DFT results

Compound, Space group, Case, Functional, Remark, Result
Nb3S2, I4/mmm, "(110) surface, slab: large", RPBE, -, RPBE adsorption energy of H -0.63 eV
Ni5O6, C2/m, (10-1) surface, RPBE, -, RPBE adsorption energy of H -0.69 eV; RPBE adsorption energy of O 2.75 eV; ΔE_H* − ΔE_O* (RPBE) -3.44 eV
Al2 Ho1 Si2 (101̄1) surface, No. 164, -, RPBE, -, RPBE adsorption energy of H -0.41 eV; RPBE E_ad(CH₃) -0.08 eV; E_ads(H) − E_ads(CH₃) (RPBE) -0.32 eV
As1 Ce1 Pd1 (101̄2) surface, No. 194, -, RPBE, -, RPBE adsorption energy of H -0.63 eV; RPBE adsorption energy of O -2.12 eV; ΔE_H* − ΔE_O* (RPBE) 1.48 eV
Bi1 In3 Se1 (001) surface, No. 11, -, RPBE, relaxed again to a volume 15% larger than its try's, RPBE adsorption energy of H 0.69 eV
AcNiIn, C2/m, (100) surface, RPBE, -, RPBE adsorption energy of H -0.15 eV; RPBE E_ad(CO) -0.37 eV; E_ads(H) − E_ads(CO) (RPBE) 0.22 eV
Ti4SiN2, P63/mmc, "(10-10) surface, slab: large", RPBE, -, RPBE adsorption energy of H -1.176 eV
Se4 Ti5 (110) surface, No. 87, -, RPBE, -, RPBE adsorption energy of H 0.04 eV; RPBE E_ad(OH) -1.01 eV; E_ads(H) − E_ads(OH) (RPBE) 1.06 eV
Pb4Bi, R-3m, -, RPBE, +0.52 eV and +0.61 eV on other faces, RPBE adsorption energy of H 0.72 eV
As1 Te3 Y4 (201) surface, No. 65, -, RPBE, -, RPBE adsorption energy of H 0.04 eV
La2 Ni4 Si3 Zn1 (112) surface, No. 115, -, RPBE, -, RPBE adsorption energy of H -0.43 eV; RPBE E_ad(OH) -0.87 eV; E_ads(H) − E_ads(OH) (RPBE) 0.44 eV
vasilite (Pd₁₆S₇), -, (111) facet, RPBE, -, RPBE adsorption energy of H -0.22 eV; RPBE E_ad(OH) 0.47 eV; E_ads(H) − E_ads(OH) (RPBE) -0.69 eV
Ca1 Co1 Pt2 Si2, No. 65, -, RPBE, -, RPBE adsorption energy of H -0.46 eV
Mo3MnB4, Pmm2, "(111) surface, slab: large", RPBE, -, RPBE adsorption energy of H -0.344 eV
Hf3Zr5N8, R-3m, "(11-20) surface, slab: large", RPBE, -, RPBE adsorption energy of H -1.28 eV; RPBE adsorption energy of N -1.32 eV; ΔE_H* − ΔE_N* (RPBE) 0.046 eV
Nb2Ga3, Fdd2, (101) surface, RPBE, -, RPBE adsorption energy of H -0.48 eV; RPBE adsorption energy of N -1.38 eV; ΔE_H* − ΔE_N* (RPBE) 0.901 eV
Be1 Cu1 Ga1 Se3 (010) surface, No. 8, -, RPBE, -, RPBE adsorption energy of H 0.60 eV
Ag5 Ba1 (112̄1) surface, No. 191, slab: large, RPBE, relaxed again to a volume 9% larger than its try's, RPBE adsorption energy of H 0.062 eV
MnP-type palladium monogermanide (011) surface, No. 62, -, RPBE, -, RPBE adsorption energy of H 0.03 eV; RPBE adsorption energy of S -0.179 eV; ΔE_H* − ΔE_S* (RPBE) 0.21 eV
NiV9O15, P-1, (01-2) surface, RPBE, -, RPBE adsorption energy of H 0.12 eV; RPBE adsorption energy of N 0.31 eV; ΔE_H* − ΔE_N* (RPBE) -0.19 eV
manganese tetraboride (MnB₄), No. 58, (101) facet, RPBE, -, RPBE adsorption energy of H -0.56 eV; RPBE E_ad(OH) -0.99 eV; E_ads(H) − E_ads(OH) (RPBE) 0.43 eV
Sn5S6, C2/m, (110) surface, RPBE, relaxed again to an a axis 12% longer than its try's, RPBE adsorption energy of H 0.39 eV; RPBE E_ad(OH) 0.94 eV; E_ads(H) − E_ads(OH) (RPBE) -0.55 eV
Fe2 Ge3 Mn1 (001) surface, No. 65, slab: large, RPBE, -, RPBE adsorption energy of H -0.67 eV; RPBE adsorption energy of N -0.33 eV; ΔE_H* − ΔE_N* (RPBE) -0.34 eV
Ta2Be3, P-3m1, "(0001) surface, slab: large", RPBE, -, RPBE adsorption energy of H -0.826 eV; RPBE E_ad(CO) -2.29 eV; E_ads(H) − E_ads(CO) (RPBE) 1.47 eV
NbRuB, Pmma, (311) surface, RPBE, -, RPBE adsorption energy of H -0.831 eV; RPBE E_ad(CO) -1.84 eV; E_ads(H) − E_ads(CO) (RPBE) 1.01 eV
alpha-titanium (0001) surface, -, slab: large, RPBE, -, RPBE adsorption energy of H -0.99 eV; RPBE E_ad(CH₃) -0.05 eV; E_ads(H) − E_ads(CH₃) (RPBE) -0.94 eV
Hf1 Ni2 Sb1 (101̄2) surface, No. 194, slab: large, RPBE, -, RPBE adsorption energy of H -0.38 eV; RPBE adsorption energy of S -1.86 eV; ΔE_H* − ΔE_S* (RPBE) 1.48 eV
C2 Ta2 Zr1, No. 71, -, RPBE, -, RPBE adsorption energy of H -0.79 eV; RPBE adsorption energy of N -2.96 eV; ΔE_H* − ΔE_N* (RPBE) 2.174 eV
D022 TiAl3, I4/mmm, (112) surface, RPBE, -, RPBE adsorption energy of H -0.39 eV; RPBE E_ad(OH) -0.99 eV; E_ads(H) − E_ads(OH) (RPBE) 0.60 eV
Co7 Fe3 (010) surface, No. 12, -, RPBE, -, RPBE adsorption energy of H -0.423 eV
Ag1 Sb1 Te1 (100) surface, No. 12, -, RPBE, relaxed again to a volume 9% larger than its try's, RPBE adsorption energy of H 0.51 eV
B2 Ir5 Mg2 Mn1 (100) surface, No. 127, -, RPBE, -, RPBE adsorption energy of H -0.85 eV; RPBE adsorption energy of S -2.365 eV; ΔE_H* − ΔE_S* (RPBE) 1.51 eV